| Compound | Space group | Functional | Bulk modulus [GPa] |
|---|---|---|---|
| ErOs2 | Fd-3m, #227 | PET-OMat-S (machine-learned potential) | 212 |